Computed values

HSE06 on r2SCAN geometries predicts that an O atom (bonded to 1 In and 2 Ga; 2.52 Å from the defect) at an O vacancy holding one H (charge -1; as H on metal; the missing O was bonded to 3 In and 1 Ga; nearest metals Ga at 2.0 Å, Ga at 2.2 Å, In at 2.3 Å, In at 2.3 Å and In at 2.9 Å) in InGaZnO4 (amorphous) (remark: such values missed their lab check; a learned potential made the glass; metals trap two of the electrons, and in HSE06 such forms are almost never as stable as charge +1; includes a lasting rearrangement of the glass) has a C_Q (e²qQ/h) of ¹⁷O of 6.79 MHz. r²SCAN predicts that Si on C's site in 4H-SiC (P63mc) (in its lowest form at each charge) (remark: not checked against measurements) has a relaxation volume for q = +1, EF at the VBM of 15.0 Å^3, a ΔV_rel (q = +1, EF = EC) of 15.4 Å^3, a biaxial strain coefficient of the formation energy ((001) plane, tensile strain positive) in charge state +1, Fermi energy at the valence-band maximum of -379 meV/%, a strain derivative of the defect formation energy for uniaxial stress along [100] (tensile strain positive), charge state +1, EF at the VBM, minimum over defect orientations of -203 meV/% and a max ∂E_form/∂ε for [100] uniaxial stress, tension positive, maximum taken over orientations, charge state q = +1, εF = VBM of -126 meV/%. r2SCAN+rVV10 gives an O atom (bonded to H and C, and to Hf of the surface; donating an H bond to O) of intact adsorbed BuOH on hydroxylated m-HfO2(-111) with terminal and bridging OH coverages of 2.3 and 2.3 nm⁻² (at a coverage of 0.76/nm²) a length of the O–H bond of 1.00 Å, a length of the O–C bond of 1.43 Å, an interatomic distance of the O-Hf bond (adsorbate to substrate) of 2.26 Å, a d(H···O) of the donated H-bond of 1.65 Å and a vertical distance above the highest heavy atom of the adsorbate-free surface of 0.4 Å. HSE06 on r2SCAN geometries predicts that an O atom (bonded to 1 In and 2 Ga; 3.69 Å from the defect) at an O vacancy holding two H (charge 0; as two H on metals; the missing O was bonded to 4 Ga; nearest metals Ga at 1.6 Å, Ga at 2.1 Å, Ga at 2.3 Å, Ga at 2.3 Å and Ga at 3.2 Å) in amorphous indium gallium oxide with an atomic In:Ga ratio of 1:2 (remark: such values missed their lab check; a learned potential made the glass) has a C_Q (e²qQ/h) of ¹⁷O of 4.94 MHz. rev-vdW-DF2 gives the band of the bend of OH bonded to Si (the highest in wavenumber of 3 such; one mode per cell) at the reacting site after the step O-H* + SiMe2(NMe2)2 → O-SiMe(NMe2)2* + CH4 on hydroxylated (101) face of α-cristobalite SiO2 with 4.9 OH nm⁻² present as single silanols (1.6 nm² supercell) (remark: such values missed their lab check in r2SCAN+rVV10; the product may have lower forms) a harmonic normal-mode frequency of 1219 cm^-1. rev-vdW-DF2 predicts that Rh(cod) adsorbed on Rh(211) (cod: 1,5-cyclooctadiene) has a net QTAIM charge on the adsorbate of 0.16 e, a work function shift on adsorption at 1 adsorbate per 1.07 nm² of -0.93 eV and a highest harmonic vibrational frequency of the adsorbate of 2987 cm^-1. r2SCAN with HSE06 band edges predicts that interstitial P in cubic Y2O3 (Ia-3) (remark: a lower state may be missing; the host's gap may be too narrow) has a (+1/−1) charge transition level above the VBM of 3.66 eV, a (+1/−1) charge transition level below the CBM of 2.00 eV, a (−1/−3) charge transition level above the VBM of 4.07 eV and a (−1/−3) charge transition level below the CBM of 1.58 eV. binary-encounter-Bethe (BEB) theory on Hartree-Fock orbitals with an ωB97M-V threshold gives gaseous SiF3I (name: trifluoroiodosilane) (remark: not checked against measurements) an electron-impact ionization rate constant (Maxwellian EEDF, Te = 2 eV) of 2.2e-16 m³/s, an electron-impact ionization rate constant (Maxwellian EEDF, Te = 3 eV) of 1.8e-15 m³/s, an electron-impact ionization rate constant (Maxwellian EEDF, Te = 5 eV) of 1.2e-14 m³/s and an electron-impact ionization rate constant (Maxwellian EEDF, Te = 10 eV) of 6e-14 m³/s. r2SCAN on HSE06 geometries predicts that the complex formed by a N-on-O antisite and the H interstitial in Si2N2O (Cmc21) (charge -1, spin 1/2, about Cs symmetry, nucleus: Si with 4 N at 1.70 to 1.82 Å, with the most spin, mean of 2 alike) (remark: this charge is never the stable one; the isotropic part lacks core polarization) has a ²⁹Si a_iso of -100 MHz and a ²⁹Si anisotropic hyperfine parameter b (with A∥ = a + 2b) of -18.6 MHz. ωB97M-V//ωB97X-D3(BJ) gives gaseous Ni(N2) (name: (dinitrogen)nickel) a contribution of nickel 3d atomic orbitals to the molecular orbital holding the excess electron in the dissociated anion of 98 % and a r.m.s. radius of the captured electron's orbital in the anion after dissociation of 0.8 Å. optB88-vdW//rev-vdW-DF2 predicts that CH3/Al3Ti(110) (Al-terminated) (remark: the same calculation in rev-vdW-DF2 missed its lab check) has an adsorption energy, with more negative values meaning stronger binding of -1.95 eV and a ΔEf [CH4(g)/H2(g) reference] of 0.46 eV. r2SCAN on r2SCAN+rVV10 geometries predicts that a free-standing (011) film of 8 cation layers cut from polar orthorhombic (Pca21) ZrO2 (polar axis c, at -1.5% biaxial strain, with 1 × (OH⁻ added on the positive face and H⁺ added on the negative face) per 37 Å² cell) (remark: not checked against measurements; sensitive to the arrangement of H) has a vacuum level on the side the polarization points toward minus that on the opposite side of 0.89 eV. harmonic transition-state theory on optB88-vdW//rev-vdW-DF2 gives breakdown of Ti(NH3)I3 already adsorbed on N/Ti-terminated TiN(100) into TiI3* and NH3* (remark: the same calculation in rev-vdW-DF2 missed its lab check on barriers; the saddle has no imaginary mode on a rigid slab) a 200 °C forward rate constant, log10(k/s⁻¹) of 8.2, a 300 °C forward rate constant, log10(k/s⁻¹) of 9.0 and a 400 °C forward rate constant, log10(k/s⁻¹) of 9.5. CCSD(T)//ωB97X-D3(BJ) gives gaseous SiHClBrI (name: bromochloroiodosilane) a vertical ionisation energy (VIE) of 10.05 eV and an adiabatic IE of 9.79 eV. transition-state theory on rev-vdW-DF2//r2SCAN+rVV10 gives the reaction [C6H6N]* + MoCl5 → Cl* + [C6H6N]MoCl4 at a full inhibitor layer of aniline (bound by aniline + OH* → C6H6N* + H2O; 4.2 per nm²) on Cu2O(100) with a bridging OH density of 5.6 nm⁻², as a model of the native oxide on Cu (1.43 nm² slab cell, gas phase at 10 Pa) (remark: not checked against measurements; a surface atom is drawn up, over an unknown barrier; from a constrained structure, not a true saddle; its electronic state is in doubt; the adsorbed precursor is ionized, so this holds only at about one per cell; with estimated vibrations) an Arrhenius activation energy for reaction from the adsorbed state (400 °C) of 2.25 eV and a log10 k_fwd (k_fwd in s⁻¹, adsorbed reactant) at 400 °C of -4.0. scalar-relativistic ωB97M-V gives an isolated neutral Cu–I atom pair (lowest-lying state found, measured from the free-atom dissociation limit) (remark: not checked against measurements) an interatomic potential energy U(r) at r = 0.7 Å of 719.4 eV, an interatomic potential energy U(r) at r = 0.8 Å of 437.0 eV, an interatomic potential energy U(r) at r = 0.9 Å of 263.9 eV, an interatomic potential energy U(r) at r = 1 Å of 159.9 eV, an interatomic potential energy U(r) at r = 1.1 Å of 98.27 eV and an interatomic potential energy U(r) at r = 1.2 Å of 61.13 eV. ωB97X-D3(BJ) gives the MoO2I2 + Zn(C2H5)2 → MoO2(C2H5)I + Zn(C2H5)I ligand-exchange transition state in the gas phase (reaction path with 2S+1 = 1) a length of the breaking Mo–I bond of 2.62 Å, a Mayer bond index of the breaking Mo···I bond of 1.07, a length of the breaking Zn–C bond of 2.00 Å, a Mayer bond index of the breaking Zn···C bond of 0.89, a distance between the Mo and C atoms of the bond being made of 3.03 Å and a MBO of the forming Mo–C bond of 0.15. r2SCAN+rVV10 predicts that the 180° domain wall on (21-30) in wurtzite Al0.833Ga0.167N (an IDB* with a kink every 2½ cells, whose step moves those kinks, one random arrangement of 216 sites) has a single-domain lattice constant a of 3.115 Å and a c-axis length of the single-domain crystal of 5.012 Å. r²SCAN gives a Ga atom (bonded to 4 O; 3.48 Å from the defect) at interstitial H (charge -1; as H on metal; nearest metals Ga at 1.7 Å, In at 2.0 Å, Ga at 3.3 Å, In at 3.3 Å and In at 3.4 Å) in amorphous indium gallium oxide with an atomic In:Ga ratio of 1:1 (remark: not checked against measurements; a learned potential made the glass; usually not the lowest form at this charge; without the cell's charged background, about 0.2 eV higher per unit of positive charge; with the core hole its sign may differ) an initial-state Ga 1s core-level shift (CLS) from the mean Ga binding energy in the defect-free film of -0.28 eV and a change in the atom's initial-state Ga 1s binding energy on introducing the defect of 0.00 eV. HSE06-D3(BJ)//r2SCAN+rVV10 gives the etch step PF3(g) → F (on 1 Si) + PF2 (on 1 Si) (PF3 breaking its P-F bond) on Si(100) (clean, p(2×2), buckled dimers) (1.18 nm² supercell) (remark: its k-points omit Γ, so the gap may be too wide) a computed thin-slab bandgap (before the etch step, surface states included) of 0.80 eV, an E_HOMO (slab, before reaction, vs. vacuum) of -5.51 eV, a lowest unoccupied level of the slab relative to the vacuum level before reaction of -4.71 eV and a computed HOMO–LUMO gap of the thin slab at the transition state, including surface states of 0.87 eV. rev-vdW-DF2 predicts that Mo(111) with adsorbed BHF2 (remark: this method missed its lab check) has an adsorption energy, with more negative values meaning stronger binding of -1.18 eV and a ΔEf (vs. HF(g), BH3(g), H2(g)) of -4.13 eV. harmonic transition-state theory on RPBE//rev-vdW-DF2 gives the reaction Ti(CH3)* + H* → Ti* + CH4* on Si-terminated TiSi(210) (axes b < c < a) (remark: the saddle is only one stage's, and another may be higher; DFT didn't follow the whole path) a lg(kf/s⁻¹) at 200 °C, site-normalised, unit coverages of 9.9, a lg(kf/s⁻¹) at 300 °C, site-normalised, unit coverages of 10.5, a lg(kf/s⁻¹) at 400 °C, site-normalised, unit coverages of 11.0 and a log10 of the backward rate constant in site⁻¹ s⁻¹ at 300 °C and unit coverages of 10.9. r2SCAN-D4/SMD//B3LYP-D4 predicts that the aqueous cleavage of the Si-O bond of Si(CH3)2(OH)-OSi(OH)3 (a cluster model of a low-k organosilicate) by HF2⁻ (3 further explicit waters, etchant at 1 mol/L, direct path with no adduct) (remark: this method missed its lab check; a lower path may exist) has a ΔG‡ at 25 °C (maximum rise in G from the reactants or any prior minimum) of 87.1 kJ/mol and a common logarithm of the transition-state theory (TST) rate per bond per second in 1 molar etchant at 25 °C of -2.5. rev-vdW-DF2//r2SCAN+rVV10 predicts that PH3 on clean GaN(10-10) (molecular adsorbate, areal density 1.01 nm⁻²) (remark: not checked against measurements) has an Ead (negative values indicate attraction to the surface) of -0.92 eV. r2SCAN+rVV10 predicts that the reaction Si-O + H2O → Si-OH + H-O of one molecule with one Si-O bond in porous organosilicate glass (SiCOH) with two methyl groups to three Si (modelled as Si27C18O45H54) (at one 1.63 Å bond picked as typical, with the attacked Si bonded to 3 O and 1 C, and the leaving O to 2 Si at an angle of 133° to the bond) (remark: barely checked against measurements; the glass is a bond-switching model; probably about 0.2 eV too low, to judge by coupled cluster on molecules) has an E(TS) − E(free molecule) − E(empty glass) of 1.39 eV and an E_act with respect to the molecule's most favorable state next to the bond of 1.76 eV. r2SCAN ΔSCF predicts that a Ga atom (neighbours O at 1.82, 1.84 and 1.86 Å; H at 1.67 Å; nearest metal Zn at 2.96 Å; 1.67 Å from the defect) at an O vacancy holding one H (charge -1; as H on metal; the missing O was bonded to 1 In, 1 Ga and 2 Zn; nearest metals Ga at 1.9 Å, Zn at 2.0 Å, Zn at 2.3 Å, In at 2.9 Å and Zn at 3.5 Å) in a-In–Ga–Zn–O with cation ratio In:Ga:Zn = 1:3:6 (remark: not checked against measurements; a learned potential made the glass; it may ionize in a larger cell; metals trap two of the electrons, and in HSE06 such forms are almost never as stable as charge +1; without the cell's charged background, about 0.2 eV higher per unit of positive charge) has a Ga 2p core-level binding energy shift relative to the Ga average in the defect-free film of 0.32 eV. rev-vdW-DF2 gives the reaction CCHCHCHCHC* + O* → CCHCHCHCC* + OH* on the Ir(111) surface (remark: not checked against measurements) a reaction energy with each species adsorbed separately of 0.73 eV. LAK on r2SCAN geometries gives an O atom (neighbours Zn at 1.97 Å (which has 4 O), Zn at 2.02 Å (4 O), In at 2.08 Å (5 O), Zn at 2.10 Å (5 O); 2.47 Å from the defect) at an O vacancy (charge +2; the missing O was bonded to 2 In and 2 Zn; nearest metals Zn at 2.1 Å, In at 2.4 Å, In at 2.5 Å, Zn at 2.5 Å and In at 3.2 Å) in a-In–Ga–Zn–O with cation ratio In:Ga:Zn = 3:1:2 (remark: such values missed their lab check; a learned potential made the glass; the sign means little, as η is near 1) a C_Q (e²qQ/h) of ¹⁷O of -2.45 MHz and an electric-field-gradient (EFG) asymmetry η of 0.98. r2SCAN + a Boltzmann size-effect model gives AlB2-type NbB2 (P6/mmm) (averaged over orientations, single crystal with fully diffuse surfaces) (remark: not checked against measurements; its bulk resistivity comes from a calculation that missed its lab check) an electrical resistivity at T = 295 K for a square cross-section interconnect line with 5 nm width of 21.6 micro-ohm cm, an electrical resistivity at T = 295 K for a square cross-section interconnect line with 10 nm width of 15.5 micro-ohm cm, an electrical resistivity at T = 295 K for a square cross-section interconnect line with 20 nm width of 12.5 micro-ohm cm and an electrical resistivity at T = 295 K for a square cross-section interconnect line with 50 nm width of 10.8 micro-ohm cm. B3LYP-D4/C-PCM predicts that the second transition state in the aqueous cleavage of the Si-H bond of Si(SiH3)2(OH)-H (a cluster model of silicon) by water (3 further explicit waters, in pure water, associative path; at this point: Si-H breaks and H transfer) has a distance between the central Si and the leaving H of 1.781 Å and an imaginary frequency magnitude of 601 cm^-1. r²SCAN predicts that a Zn atom (bonded to 4 O; 2.51 Å from the defect) at interstitial H (charge -1; as a hydroxyl; nearest metals Zn at 2.4 Å, Zn at 2.5 Å, Zn at 2.5 Å, Zn at 2.5 Å and Zn at 2.6 Å) in amorphous indium zinc oxide with an atomic In:Zn ratio of 1:5 (remark: not checked against measurements; a learned potential made the glass; it may ionize in a larger cell; metals trap two of the electrons, and in HSE06 such forms are almost never as stable as charge +1; without the cell's charged background, about 0.2 eV higher per unit of positive charge; with the core hole its sign may differ) has an initial-state Zn 1s core-level shift (CLS) from the mean Zn binding energy in the defect-free film of 0.11 eV and a change in the atom's initial-state Zn 1s binding energy on introducing the defect of -0.14 eV. r2SCAN on r2SCAN+rVV10 geometries gives one Ar atom in hydrogenated amorphous silicon carbon nitride (SiCN:H) with 39 at.% H (model composition Si36N22C28H54) (at the bottleneck window of one cell, a ring made up of 12 Si, 5 C and 7 N, centered 1.4 Å from the nearest atom of the guest-free glass, shortest contact r(Ar···H) = 2.29 Å) (remark: not checked against measurements; the glass is a bond-switching model) a bottleneck energy of the easiest permeation path through the glass, relative to the permeant in vacuum of 1.94 eV and a migration barrier from the lowest-energy site to the highest saddle point on the most favorable path through the glass of 2.02 eV.